Cs2AuAs (Cmcm), (001) in-plane biaxial strain of +0.75% by DFT (PBEsol) (remark: doubtful) -> mean electronic dielectric constant ε_∞ 7.577, directionally averaged long-wavelength refractive index 2.753
BaCdOPo (P6_3mc), (10-10) in-plane biaxial strain of +0.75% by r²SCAN+D3(BJ)-ATM (remark: doubtful) -> mean electronic dielectric constant ε_∞ 6.432, directionally averaged long-wavelength refractive index 2.536